DFT results

Formula & Space group & System & lab value & Functional & Remark & Result \\
\hline
Sn4Cu3Au & P2/m, No. 10 & under 1.5 GPa pressure & - & PBE & - & longest Sn–X distance (X = first-shell neighbor) 2.847 angstrom; dilatation ΔV/V -1.896 % \\
SbSI & P21/m, No. 11 & under uniaxial strain of -1.5% in the [100] direction, other dimensions fixed & - & PBE+D3(BJ) & - & average nearest-neighbor distance ⟨d_NN⟩ 2.725 angstrom; minimum distance from I to its nearest neighbors 3.115 angstrom; longest I–X distance (X = first-shell neighbor) 3.350 angstrom \\
RhCo & P3m1, No. 156 & with the lattice vectors of CoFe & - & PBEsol & - & net spin moment 0.7 μ_B/atom \\
Ni2CaAs2 & I4/mmm, No. 139 & - & - & LDA & doubtful: it includes the strain energy of another functional's geometry & formation energy per atom -0.7 eV atom⁻¹ \\
GeBiSbSe4 & I-4m2, No. 119 & - & - & PBEsol & - & atomic volume 26 Å³ per atom \\
HfTi2Nb2N5 & R-3m & - & - & PET-MAD-S 1.6 (machine-learned potential) & - & Voigt–Reuss–Hill shear modulus 123.7 GPa; VRH Young's modulus 317.0 GPa; second-order elastic constant C11 385.9 GPa; second-order elastic constant C12 134.5 GPa; second-order elastic constant C13 190.6 GPa; second-order elastic constant C33 376.5 GPa \\
rock-salt GaAs & Fm-3m, No. 225 & - & GaAs (F-43m): bulk modulus = 74.66 GPa (298 K, isothermal) & MACE-MPA-0 (machine-learned potential) & - & B_0 74 GPa \\
cubic ReO3 & Pm-3m, No. 221 & biaxially strained by +1% in the (110) plane & - & PBEsol & without LO-TO splitting & highest optical phonon frequency at Γ 717 1/cm \\